Calculated properties

formula, symmetry, system, functional, formation energy [eV/atom]
PtPd3Ge4, Pm, -, DFT (r2SCAN), -0.45
Au2SnBi, P-6m2, P-6m2 order with 50% unlike pairs, DFT (r2SCAN), -0.06